[r2SCAN] YNiP₂ [P4/nmm]: volume-normalised absorption cross-section of a small spherical particle in water over 400–700 nm = 19 μm²/μm³, volume-normalised absorption cross-section of a small spherical particle in water over 700–1350 nm = 5.6 μm²/μm³
[r2SCAN] Zr2Ir3In2 [R-3m]: volume-normalised absorption cross-section of a small spherical particle in water over 400–700 nm = 12 μm²/μm³, volume-normalised absorption cross-section of a small spherical particle in water over 700–1350 nm = 5.3 μm²/μm³
[r2SCAN] SrLa2YCo [P4/mmm]: volume-normalised absorption cross-section of a small spherical particle in water over 400–700 nm = 18 μm²/μm³, volume-normalised absorption cross-section of a small spherical particle in water over 700–1350 nm = 6.8 μm²/μm³
[r2SCAN] Sc3Se3S [I4132]: volume-normalised absorption cross-section of a small spherical particle in water over 400–700 nm = 8.8 μm²/μm³, volume-normalised absorption cross-section of a small spherical particle in water over 700–1350 nm = 12 μm²/μm³
[r2SCAN] BaAu₂Zn₃ [P6/mmm]: volume-normalised absorption cross-section of a small spherical particle in water over 400–700 nm = 22 μm²/μm³, volume-normalised absorption cross-section of a small spherical particle in water over 700–1350 nm = 3.2 μm²/μm³
[r2SCAN] Pd₂CuIn [Pmmn]: volume-normalised absorption cross-section of a small spherical particle in water over 400–700 nm = 27 μm²/μm³, volume-normalised absorption cross-section of a small spherical particle in water over 700–1350 nm = 5.1 μm²/μm³
[r2SCAN] Ti₃Co₂Rh [P4/mmm]: volume-normalised absorption cross-section of a small spherical particle in water over 400–700 nm = 8.7 μm²/μm³, volume-normalised absorption cross-section of a small spherical particle in water over 700–1350 nm = 6.3 μm²/μm³
[r2SCAN] BaPt₂In₅ [Immm]: volume-normalised absorption cross-section of a small spherical particle in water over 400–700 nm = 19 μm²/μm³, volume-normalised absorption cross-section of a small spherical particle in water over 700–1350 nm = 3.7 μm²/μm³
[r2SCAN] Zr₂Pd₂CuAgIn₂ [P-4m2]: volume-normalised absorption cross-section of a small spherical particle in water over 400–700 nm = 15 μm²/μm³, volume-normalised absorption cross-section of a small spherical particle in water over 700–1350 nm = 5.7 μm²/μm³
[r2SCAN] Ba₂PtGa [P2₁/m]: volume-normalised absorption cross-section of a small spherical particle in water over 400–700 nm = 27 μm²/μm³, volume-normalised absorption cross-section of a small spherical particle in water over 700–1350 nm = 7.1 μm²/μm³
[r2SCAN] ErTl [Pm-3m]: volume-normalised absorption cross-section of a small spherical particle in water over 400–700 nm = 15 μm²/μm³, volume-normalised absorption cross-section of a small spherical particle in water over 700–1350 nm = 4.3 μm²/μm³
[r2SCAN] HfAu₆Al [C2/m]: volume-normalised absorption cross-section of a small spherical particle in water over 400–700 nm = 15 μm²/μm³, volume-normalised absorption cross-section of a small spherical particle in water over 700–1350 nm = 3.0 μm²/μm³
[r2SCAN] Sc₆Ru₅Cu [Immm]: volume-normalised absorption cross-section of a small spherical particle in water over 400–700 nm = 16 μm²/μm³, volume-normalised absorption cross-section of a small spherical particle in water over 700–1350 nm = 7.2 μm²/μm³
[r2SCAN+rVV10] ZnBi [P6₃/mmc]: volume-normalised absorption cross-section of a small spherical particle in water over 400–700 nm = 9.5 μm²/μm³, volume-normalised absorption cross-section of a small spherical particle in water over 700–1350 nm = 3.4 μm²/μm³
[r2SCAN] CaRh₃Si₂ [Imma]: volume-normalised absorption cross-section of a small spherical particle in water over 400–700 nm = 22 μm²/μm³, volume-normalised absorption cross-section of a small spherical particle in water over 700–1350 nm = 4.9 μm²/μm³
[r2SCAN] Au₃Cd [Pm-3m]: volume-normalised absorption cross-section of a small spherical particle in water over 400–700 nm = 27 μm²/μm³, volume-normalised absorption cross-section of a small spherical particle in water over 700–1350 nm = 0.86 μm²/μm³
[r2SCAN] HfMnPt2 [P4/mmm]: volume-normalised absorption cross-section of a small spherical particle in water over 400–700 nm = 12 μm²/μm³, volume-normalised absorption cross-section of a small spherical particle in water over 700–1350 nm = 4.1 μm²/μm³
[r2SCAN] CaSc₂Pd₃ [P4/mmm]: volume-normalised absorption cross-section of a small spherical particle in water over 400–700 nm = 35 μm²/μm³, volume-normalised absorption cross-section of a small spherical particle in water over 700–1350 nm = 5.4 μm²/μm³
[r2SCAN] Mo₅Al [C2/m]: volume-normalised absorption cross-section of a small spherical particle in water over 400–700 nm = 8.4 μm²/μm³, volume-normalised absorption cross-section of a small spherical particle in water over 700–1350 nm = 3.0 μm²/μm³
[r2SCAN] CaZrMn₄Si₄ [P4/mmm]: volume-normalised absorption cross-section of a small spherical particle in water over 400–700 nm = 15 μm²/μm³, volume-normalised absorption cross-section of a small spherical particle in water over 700–1350 nm = 4.8 μm²/μm³
[r2SCAN] MnAu [P4/mmm]: volume-normalised absorption cross-section of a small spherical particle in water over 400–700 nm = 18 μm²/μm³, volume-normalised absorption cross-section of a small spherical particle in water over 700–1350 nm = 6.7 μm²/μm³
[r2SCAN] La₂Rh₃ZnSi₄ [P-4m2]: volume-normalised absorption cross-section of a small spherical particle in water over 400–700 nm = 22 μm²/μm³, volume-normalised absorption cross-section of a small spherical particle in water over 700–1350 nm = 6.3 μm²/μm³
[r2SCAN] FeCo2Ga4 [I4/mmm]: volume-normalised absorption cross-section of a small spherical particle in water over 400–700 nm = 17 μm²/μm³, volume-normalised absorption cross-section of a small spherical particle in water over 700–1350 nm = 4.6 μm²/μm³
[r2SCAN] Zr2AuN [Cmcm]: volume-normalised absorption cross-section of a small spherical particle in water over 400–700 nm = 18 μm²/μm³, volume-normalised absorption cross-section of a small spherical particle in water over 700–1350 nm = 4.3 μm²/μm³
[r2SCAN] Sr₂Al₇ [P-3m1]: volume-normalised absorption cross-section of a small spherical particle in water over 400–700 nm = 11 μm²/μm³, volume-normalised absorption cross-section of a small spherical particle in water over 700–1350 nm = 3.2 μm²/μm³
[r2SCAN] BaPt₃In₄ [P4/mmm]: volume-normalised absorption cross-section of a small spherical particle in water over 400–700 nm = 26 μm²/μm³, volume-normalised absorption cross-section of a small spherical particle in water over 700–1350 nm = 4.9 μm²/μm³
[r2SCAN] Mg₄AgZn₃ [R-3m]: volume-normalised absorption cross-section of a small spherical particle in water over 400–700 nm = 7.5 μm²/μm³, volume-normalised absorption cross-section of a small spherical particle in water over 700–1350 nm = 1.4 μm²/μm³
[r2SCAN] Ta2PdAl3 [P63/mmc]: volume-normalised absorption cross-section of a small spherical particle in water over 400–700 nm = 14 μm²/μm³, volume-normalised absorption cross-section of a small spherical particle in water over 700–1350 nm = 4.6 μm²/μm³
[r2SCAN] La2CuAl7 [P-4m2]: volume-normalised absorption cross-section of a small spherical particle in water over 400–700 nm = 12 μm²/μm³, volume-normalised absorption cross-section of a small spherical particle in water over 700–1350 nm = 3.9 μm²/μm³
[r2SCAN] YPt₆In [P4/mmm]: volume-normalised absorption cross-section of a small spherical particle in water over 400–700 nm = 11 μm²/μm³, volume-normalised absorption cross-section of a small spherical particle in water over 700–1350 nm = 4.5 μm²/μm³
[r2SCAN] YMg₂Pt₂ [I4/mmm]: volume-normalised absorption cross-section of a small spherical particle in water over 400–700 nm = 24 μm²/μm³, volume-normalised absorption cross-section of a small spherical particle in water over 700–1350 nm = 5.4 μm²/μm³
[r2SCAN] Nb₂FeCo₉ [P4/mmm]: volume-normalised absorption cross-section of a small spherical particle in water over 400–700 nm = 8.5 μm²/μm³, volume-normalised absorption cross-section of a small spherical particle in water over 700–1350 nm = 2.7 μm²/μm³